First-principles data

* GaAs (F-43m) with C on 3.12% of the As sites (6.9×10²⁰ cm⁻³), periodic array of neutral dopants, at the undoped r2SCAN lattice, no spin-orbit coupling: LAK on r2SCAN geometries (remark: not checked against measurements) relative band velocity at E_F (doped/undoped, with the dopant-array band-folding correction) 0.97, Bloch spectral weight of the unfolded band at the Fermi level E_F 96 %, C-projected weight of the band at E_F 1.4 %, host band weight on the substitution site before doping (at the Fermi surface) 2.2 %
* paired Y_Hf and V_O at the 180° DW on (010) in o-HfO2 (Pca2_1), with the tetragonal pattern kept and the polar layers in register, charge +1, defect at (0, 0, 0) and (-0.25, -0.25, -0.25) of the non-polar parent's cell, 3-fold O site, one defect per 53 Å² of wall, wall moving with oxygen staying in its cation tetrahedron: PBEsol on r2SCAN+rVV10 geometries (remark: not checked against measurements) domain-wall motion barrier without the defect, for the same wall area 0.234 eV
* alpha-Al2O3 (R-3c), N on O's site next to interstitial H, charge +1, C1 symmetry, local vibrational mode: the 2nd highest of 2, a bend or wag of H across its bond to N: PBEsol at r2SCAN's lattice harmonic wavenumber ν̃ 1145 1/cm
* gas-phase reaction SeMe(SMe) → SeMe + SMe: a collision-limit estimate on ωB97M-V//PBE0-D3(BJ) (remark: not checked against measurements) upper-limit estimate of log10(k_∞ / s⁻¹) at T = 200 °C -7.6, upper-limit estimate of log10(k_∞ / s⁻¹) at T = 300 °C -3.2, upper-limit estimate of log10(k_∞ / s⁻¹) at T = 400 °C -0.1
* Si-N cleavage reaction in the SiN_x wet etch by aqueous H3PO4 (model cluster Si(NH2)2(OH)-NHSiH3), 3 further explicit waters, etchant at 1 mol/L, associative path: ωB97M-V/C-PCM//B3LYP-D4 (remark: this method missed its lab check) complexation free energy at 25 °C (reactant complex minus separated reactants) -9.5 kJ mol⁻¹, free energy of TS1 with respect to the isolated reactants at 25 °C (Si–O formation with 3 H transfers) 22.1 kJ mol⁻¹, Gibbs free energy at 25 °C of adduct intermediate Int1 referenced to the infinitely separated reactants -34.2 kJ mol⁻¹, Gibbs free energy of the second transition state (H transfer) relative to the separated reactants at 25 °C 10.2 kJ mol⁻¹, relative free energy at 25 °C of the adduct formed as the second intermediate, with the sum of the isolated reactants set to zero -35.8 kJ mol⁻¹, free energy at 25 °C of the third activated complex (cleavage of the Si-N bond) with the separated reactants taken as zero -22.5 kJ mol⁻¹
* Si(CH3)2* dissociation into SiCH3* and CH3* on Ru(0001): optB88-vdW//rev-vdW-DF2 (remark: not checked against measurements) surface reaction energy ΔE, each adsorbate in its own cell -0.45 eV
* amorphous indium gallium zinc oxide with an atomic ratio of In:Ga:Zn = 3:2:1, O atom (bonded to 1 In, 1 Ga and 1 Zn; 3.47 Å from the defect) at an O vacancy holding two H (charge +2; as one H on metal and a hydroxyl; the missing O was bonded to 2 In and 1 Zn; nearest metals In at 1.9 Å, Zn at 2.3 Å, In at 2.6 Å, Ga at 2.9 Å and Ga at 3.3 Å): LAK on r2SCAN geometries (remark: such values missed their lab check; a learned potential made the glass) ¹⁷O quadrupole coupling C_Q (eQV_zz/h) 2.99 MHz
* In2O3 in the amorphous phase, In atom (with a share of the trapped electrons; neighbours O at 2.10, 2.12, 2.18 and 2.30 Å; nearest metal In at 2.87 Å; 5.38 Å from the defect) at interstitial H (charge -1; as a hydroxyl; nearest metals In at 2.6 Å, In at 2.7 Å, In at 3.0 Å, In at 3.1 Å and In at 3.2 Å): r2SCAN meta-GGA (remark: a learned potential made the glass; it may ionize in a larger cell; metals trap two of the electrons, and in HSE06 such forms are almost never as stable as charge +1; includes a lasting rearrangement of the glass) change in s-orbital occupation in the atomic sphere relative to the same atom in the defect-free structure 0.07
* Be12Co (I4/mmm), r2SCAN structure: LAK + Boltzmann transport with a constant relaxation time (remark: the same calculation in r2SCAN missed its lab check on Hall coefficients for a constant mean free path) weak-field ordinary Hall coefficient at 295 K with the magnetic field along the a axis 7.12 ×10⁻¹⁰ m³/C, R_H (ordinary, B → 0, B ∥ c, T = 295 K, negative if electron-like) -1.01 ×10⁻¹⁰ m³/C, direction-averaged ordinary low-field Hall coefficient R_H at 295 K (negative for electrons) 4.41 ×10⁻¹⁰ m³/C
* HBr adsorbed on a free monolayer of MoS2, with one top S in 16 missing, coverage 0.72 per nm², intact: r2SCAN+rVV10 surface preparation energy (distortion to the adsorption geometry) 0.00 eV, molecular deformation energy on adsorption 0.01 eV, ΔE_int of the deformed adsorbate and slab -0.28 eV, nonlocal correlation contribution to the adsorption energy (dispersion) -0.16 eV, change in zero-point energy upon adsorption 0.02 eV, highest harmonic vibrational frequency of the adsorbate 2407 1/cm
* gallium on the aluminum site near the interface of a-Al2O3 on a-InGaZnO4, 0.3 Å into the amorphous InGaZnO4 from interface 1, at a site bonded to 5 O, Fermi level at the VBM of amorphous InGaZnO4, against α-Ga and fcc Al: HISS (remark: one site in one model; a hybrid's energy for a metal is a doubtful reference; not checked against measurements) formation energy for a defect charge of 0 3.12 eV
* non-crystalline SiCN hydrogenated to 39 at.% H (cell formula Si36N22C28H54), one Kr atom, at one cell's bottleneck, in a ring of 13 Si, 10 C and 3 N atoms, centred 1.66 Å from the nearest atom of the undisturbed glass, closest contact Kr to H 2.51 Å: PBE0-D3(BJ) on r2SCAN+rVV10 geometries (remark: not checked against measurements; the glass is a bond-switching model) percolation barrier for permeation through the glass, measured from the free gas 0.84 eV, diffusion activation energy E_D (maximum along the most favourable pathway through the glass, measured from the most stable site) 1.11 eV
* oxygen vacancy (V_O) in amorphous gallium zinc oxide with Ga:Zn = 5:1, 174-atom sample no. 8: HISS (remark: a learned potential made the glass; not checked against measurements) defect level +2/0 below E_C (positive = below the CBM), with each charge state at its minimum-energy site 0.57 eV
* the gas-phase reaction TaF2 → TaF + F: a collision-limit estimate on ωB97M-V//PBE0-D3(BJ) (remark: not checked against measurements; a ground state's spin is unsure; spin-orbit coupling is treated only roughly) upper-limit estimate of log10(k_∞ / s⁻¹) at T = 200 °C -54.3, upper-limit estimate of log10(k_∞ / s⁻¹) at T = 300 °C -42.0, upper-limit estimate of log10(k_∞ / s⁻¹) at T = 400 °C -33.4
* reaction Al(CH2CHCH2)(N(CH3)2)* → Al(N(CH3)2)* + CH2CHCH2* on Al/Co-terminated CoAl(110): rev-vdW-DF2 aluminum-carbon distance in the activated complex (bond being broken) 3.28 Å, imaginary frequency of the transition state (magnitude, rigid slab) 57 1/cm, transition-state net Bader charge of the adsorbate -0.02 e, ZPE correction to the forward barrier -0.01 eV
* H-passivated Si(001)-2×1, band of the bend of SiH bonded to three Si (4 modes per cell) at the reacting site after the step H* + H* → H2(g) (with one atom from each of two neighbouring top atoms that aren't dimerised (SiH-H and SiH-H); each site atom also has an outer H), 2.4 nm² cell: DFT (PBEsol) (remark: not checked against measurements; the product may have lower forms) infrared band strength per cell for out-of-plane polarisation 0.3 km/mol
* fragmentation pathway [AlHI]⁺ → AlI + [H]⁺ (gas phase): ωB97M-V//ωB97X-D3(BJ) (remark: not checked against measurements) reaction energy for dissociation at 0 K 7.82 eV
* amorphous indium gallium zinc oxide with an atomic ratio of In:Ga:Zn = 1:1:2, O atom (bonded to 1 Ga and 3 Zn; 3.42 Å from the defect) at interstitial H (charge -1; as a hydroxyl; nearest metals Zn at 2.3 Å, Zn at 2.4 Å, In at 2.5 Å, Zn at 2.8 Å and Zn at 3.1 Å): r2SCAN meta-GGA (remark: such values missed their lab check; a learned potential made the glass; metals trap two of the electrons, and in HSE06 such forms are almost never as stable as charge +1) ¹⁷O quadrupole coupling C_Q (eQV_zz/h) 2.15 MHz, electric field gradient asymmetry parameter 0.87
* free pair of neutral chlorine and tellurium atoms, lowest electronic state found, classical scattering by the repulsive part of the potential, by centre-of-mass energy: scalar-relativistic PBE0 (remark: not checked against measurements) diffusion cross-section Q⁽¹⁾ at E = 100 eV 4.59 Å², diffusion cross-section Q⁽¹⁾ at E = 300 eV 2.72 Å², diffusion cross-section Q⁽¹⁾ at E = 1000 eV 1.38 Å², diffusion cross-section Q⁽¹⁾ at E = 3000 eV 0.666 Å²
* GaAs (gallium arsenide) (F-43m), under a constant hydrostatic pressure of 4 GPa, in shear on (111) along [11-2], other stresses relaxed, stress and strain counted from the hydrostatic state: r2SCAN meta-GGA strain enthalpy ΔH at shear strain γ = 21% 93.2 meV per atom, strain enthalpy ΔH at shear strain γ = 24.5% 120.7 meV per atom, strain enthalpy ΔH at shear strain γ = 28% 149.4 meV per atom, strain enthalpy ΔH at shear strain γ = 31.5% 178.7 meV per atom, strain enthalpy ΔH at shear strain γ = 35% 208.1 meV per atom, strain enthalpy ΔH at shear strain γ = 38.5% 236.9 meV per atom
* gaseous ethoxytrimethylsilane (SiMe3(OEt)), C atom (bonded to 3 H and Si; one of 3 alike), isolated molecule: HSE06 ΔSCF on r2SCAN+rVV10 geometries vacuum-referenced C 1s core-level binding energy calibrated against one experimental peak 289.81 eV, E_B(C 1s) − E_B(C 1s of C bonded to 4 H in gas-phase CH4) -1.03 eV
* wurtzite GaN co-doped with Ca (25% of cation sites) and Si (25% of cation sites), stress-free, one quasi-random Ga24Ca12Si12N48 cell: r2SCAN+rVV10 (remark: this method missed its lab check) high-frequency relative permittivity ε_∞ perpendicular to c 5.25, high-frequency relative permittivity ε_∞ along c 5.28
* reaction star-C4* → CCC* + C* on Si-terminated tetragonal MoSi2(112), star-C4: three bare carbon atoms around a fourth: harmonic transition-state theory on r2SCAN+rVV10//rev-vdW-DF2 (remark: the same calculation in rev-vdW-DF2 missed its lab check on barriers; the surface itself rearranges) log10 of the forward rate constant in s⁻¹ at 200 °C 5.3, log10 of the forward rate constant in s⁻¹ at 300 °C 6.8, log10 of the forward rate constant in s⁻¹ at 400 °C 7.9, log10 of the reverse rate constant in s⁻¹ at 300 °C, per site at unit coverages 2.5
* adlayer of NH2 on Si-terminated TiSi2(111) in the C54 phase, 1.36 nm² cell: RPBE//rev-vdW-DF2 (remark: not checked against measurements) E_f per adsorbate at 0.7 nm⁻² (average, referenced to NH3(g) and H2(g)) -0.32 eV
* amorphous indium gallium zinc oxide with an atomic ratio of In:Ga:Zn = 2:2:1, O atom (bonded to 3 Ga; 3.27 Å from the defect) at interstitial H (charge +1; as a hydroxyl; nearest metals Ga at 2.4 Å, Zn at 2.6 Å, In at 2.7 Å, Ga at 2.8 Å and In at 2.9 Å): HSE06 on r2SCAN geometries (remark: such values missed their lab check; a learned potential made the glass) ¹⁷O quadrupole coupling C_Q (eQV_zz/h) 4.97 MHz
* clean NiAl(110), O atom (bonded to H and C, and to Al of the surface) of intact adsorbed MeOH, coverage 1.08 per nm²: RPBE ΔSCF on r2SCAN+rVV10 geometries (remark: not checked against measurements) core-level O 1s binding-energy shift (relative to O bonded to H and C in gaseous MeOH, after adding the adsorbate-free surface's work function) -0.63 eV
* gas-phase dissociation Mg(NEt2)(OH)⁻ → Mg(NEt2) + OH⁻: ωB97M-V//ωB97X-D3(BJ) (remark: not checked against measurements) reaction energy for dissociation at 0 K 3.22 eV
* beta-Si3N4 (P63/m), vacancy of N next to a vacancy of Si, charge 0, spin 1/2, on the N site with 3 Si at a mean 1.73 Å, about Cs symmetry, nucleus: N with 2 Si at 1.71 Å, with the most spin: HSE06 hybrid DFT isotropic part of the nitrogen-14 hyperfine tensor 39.3 MHz, nitrogen-14 anisotropic hyperfine parameter (A∥ − a)/2 35.9 MHz, ¹⁴N NQCC 4.42 MHz, asymmetry parameter η 0.56, spin density integrated over the atom's Voronoi cell 0.758 electrons, integrated s spin density inside the atomic PAW sphere 0.023 electrons
* gas-phase ion-pair formation e⁻ + SnCl3(OMe) → SnCl3⁻ + OCH3⁺ (rearranged) + e⁻: ωB97M-V//ωB97X-D3(BJ) (remark: not checked against measurements) reaction threshold energy from thermochemistry at 0 K 6.09 eV
* otherwise H-saturated 4H-SiC(0001), reaction SiH2(g) → SiH2* (addition to dangling bonds; the Si atom bridges the two sites) at two neighbouring top atoms (bare Si and bare Si), 0.98 nm² cell: r2SCAN+rVV10 product r(Si–Si), min of 2 new bonds 2.45 Å, newly formed Si–Si bond length in the product (longer of two) 2.45 Å
* amorphous Ga-Zn oxide (Ga:Zn = 2:1), Ga atom (neighbours O at 1.82, 1.86 and 1.86 Å; H at 1.68 Å; nearest metal Zn at 2.91 Å; 1.68 Å from the defect) at an O vacancy holding one H (charge -1; as H on metal; the missing O was bonded to 3 Ga; nearest metals Ga at 1.9 Å, Ga at 1.9 Å, Ga at 2.3 Å, Zn at 3.2 Å and Ga at 3.3 Å): r2SCAN meta-GGA (remark: such values missed their lab check; a learned potential made the glass; metals trap two of the electrons, and in HSE06 such forms are almost never as stable as charge +1; the sign means little, as η is near 1) ⁷¹Ga quadrupole coupling C_Q (eQV_zz/h) -17.0 MHz, electric field gradient asymmetry parameter 0.99
* MoC (P-6m2), neutral C vacancy: RPBE on r2SCAN geometries (remark: not checked against measurements) formation energy referenced to diamond 1.87 eV